First-principles data

SrV2Si2O8 (space group P-3) by PBE+U -> formation energy per atom -3.0 eV atom⁻¹
GeBiSb3Te7 (space group P3m1) by rev-vdW-DF2 -> formation energy per atom -0.1 eV atom⁻¹
Li4VH4 (space group I4/m) by PBEsol (remark: not the ground state) -> formation energy per atom -0.2 eV atom⁻¹
Pt3PdSiGe3 (space group Pm) by PBE (remark: doubtful: it includes the strain energy of another functional's geometry) -> formation energy per atom -0.5 eV atom⁻¹
ErPtCu4 (space group F-43m) by PET-OMat-S (machine-learned potential) -> formation energy per atom -0.4 eV atom⁻¹
BiAlO3 (space group R32) by optB86b-vdW (remark: doubtful: it includes the strain energy of another functional's geometry) -> formation energy per atom -2.1 eV atom⁻¹
Ca2Mn2Bi6O13 (space group Pm) by PBE+U -> formation energy per atom -2.0 eV atom⁻¹
PbSn4Te5 (space group I4/mmm) by LDA (remark: doubtful: it includes the strain energy of another functional's geometry) -> formation energy per atom -0.3 eV atom⁻¹
YAlSe3 (space group P6_3/mmc) by PW91 (remark: doubtful: it includes the strain energy of another functional's geometry) -> formation energy per atom -1.3 eV atom⁻¹
HfZrCoP (space group P2_1/m) by PBE -> formation energy per atom -0.9 eV atom⁻¹
Pb2CrN2 (space group I4/mmm) by rev-vdW-DF2 -> formation energy per atom 0.5 eV atom⁻¹
ScLaBiAlO6 (space group R3) by AM05 (remark: doubtful: it includes the strain energy of another functional's geometry) -> formation energy per atom -2.8 eV atom⁻¹
As4S3Te3 (space group C2/m) by rVV10 -> formation energy per atom 0.0 eV atom⁻¹
fluorite-type PtSn2 by PBE -> formation energy per atom -0.4 eV atom⁻¹
NaCuNb2O6 (space group R3) by PBEsol -> formation energy per atom -2.2 eV atom⁻¹
Heusler TiRu2Al (space group Fm-3m) by MACE-MPA-0 (machine-learned potential) -> formation energy per atom -0.8 eV atom⁻¹